GW (G0W0@HSE06) run on Ba2PH in No. 129 finished: calculated band gap Eg = 1.65 eV
HSE06 hybrid DFT run on ZnPt2Fe in No. 47, spins up-up-down finished: calculated band gap Eg = 0.00 eV
HLE17 run on Sc5RbTe4Se4 in No. 8 finished: calculated band gap Eg = 0.91 eV
HSE06 hybrid DFT run on RhThAs in No. 215 finished: calculated band gap Eg = 0.00 eV